DFT results

PBEsol predicts that GaInAsSb (P3m1) has an energy of formation of -0.15 eV/atom.
PBE+D3(BJ) gives K4HBr3 (P4/mmm) (remark: doubtful: it includes the strain energy of another functional's geometry) an energy of formation of -1.51 eV/atom.
SevenNet-l3i5+D3(BJ) (machine-learned potential) gives rock-salt SrTe (Fm-3m) an energy of formation of -1.77 eV/atom.
PET-MAD-S 1.6 (machine-learned potential) gives Sc5InN6 (C2/m) an energy of formation of -1.84 eV/atom.